DFT results

Compound, Case, Theory, Remark, Fermi level above the amorphous In2O3 VBM at which charge states 0 and -1 have equal formation energy [eV]
copper substituting for indium near the interface of amorphous HfO2 on amorphous In2O3, "z = 3.2 Å into amorphous In2O3, with z = 0 at interface 1", HISS, one site in one model; a metastable level in HSE06; includes a wider rearrangement of the stack, 1.53